Calculated properties

When a surface Hf atom (bonded to 5 O, and to F of the adsorbate; 1.4 Å below the adsorbate-free surface's top heavy atom) beside reacted WF6 (split into F5H2NW (with NH2 from the slab, on Hf and O) and F (on Hf)) on aminated monoclinic HfO$_{2}$(001) slab with 3.8 NH$_{2}$ and 3.8 OH per nm², both in bridge sites (0.95 nm⁻² coverage) is calculated with HSE06 ΔSCF on r2SCAN+rVV10 geometries (remark: its lab check passed, but had no case like this; the surface is metastable, as it has a lower form; other products may be lower; less sure for a transition metal in a compound), the Hf 4f7/2 chemical shift referenced to the substrate's own Hf 4f7/2 line is 0.03 eV.